DFT results

compound	symmetry	theory	remark	computed bandgap energy [eV]	experiment
trigonal Y3ZnGa2	P-3m1	r²SCAN	-	0.0	-
orthorhombic MgNiAl4	Cmcm	r²SCAN	-	0.0	-
tetragonal CrNi4	I4/m	r²SCAN	-	0.0	-
cubic HoAuPb	F-43m	r²SCAN	4f levels left out	0.0	-
monoclinic NaCu15Mo8O32	C2	r²SCANh	-	2.2	-
orthorhombic GeSe	-	HSE06	-	1.1	band gap = 1.1 eV (orthorhombic distorted rocksalt)
cubic Mg3NiO4	Pm-3m	r²SCANh	-	4.5	-
monoclinic YGa3N4	Cm	DD-RSH-CAM with spin-orbit coupling	-	2.8	-
triclinic ReP4	P-1	HSE06	-	0.4	-
Sr4Ta2O9	P-3c1	HSE06	-	5.8	Sr4Ta2O9 (cubic): band gap = 4.81 eV (powder)
hexagonal U2Pt3Al	P63/mmc	r²SCAN	-	0.0	-
triclinic (NO2)8Ir(AsF6)7F6	P-1	HSE06	-	2.2	-
monoclinic K2SnS2	P21/c	HSE06	-	1.9	-
trigonal Sb4SiTe7	P-3m1	HSE06	-	0.3	-
monoclinic InGa2Te3	C2/m	HSE06	-	1.9	-
tetragonal CuHg2BS4	I-4	HSE06	-	1.3	-